First-principles data

| Compound | Symmetry | Case | Method | Remark | Result | experimental value |
|---|---|---|---|---|---|---|
| Rb2TeF4Br2 | No. 139 | - | PBEsol+D3(BJ) | - | one-third of the trace of the high-frequency dielectric tensor 2.986; isotropically averaged refractive index n(λ → ∞) 1.728; birefringence Δn (ne − no) 0.525 | - |
| Ga6P3As2Sb | Pmm2 | - | PET-MAD-S 1.6 (machine-learned potential) | - | G_VRH 42.33 GPa; isotropic Young's modulus in the Voigt–Reuss–Hill (VRH) scheme 104.9 GPa; VRH Poisson's ratio 0.239; empirically estimated Vickers hardness 6.392 GPa; longitudinal sound velocity vl (polycrystalline) 5.050 km/s; polycrystalline transverse sound velocity 2.958 km/s | - |
| coesite (SiO2) | - | under biaxial strain of +1% in the (010) plane, other dimensions fixed | r²SCAN | - | static k value 5 | unstrained SiO2 (amorphous, quartz glass): static permittivity = 3.8 |
| MgZn3Se2Te2 | No. 156 | P = 4 GPa | HSE06 | without LO-TO splitting | maximum zone-center phonon frequency (no LO-TO splitting) 335 cm⁻¹ | - |
| In2Ga5As7 | No. 160 | - | MACE-MPA-0+D3(BJ) (machine-learned potential) | - | volume 24 A^3/atom | - |
| Ag2ZnGeS3Te | No. 8 | - | WC | - | calculated Eg 0.0 eV | - |
| Sn3Te2I2 | C2/m | - | PBEsol | - | volume 36 A^3/atom | - |
| NaIBr2 | No. 194 | - | PBEsol | without LO-TO splitting | maximum zone-center phonon frequency (no LO-TO splitting) 211 cm⁻¹ | - |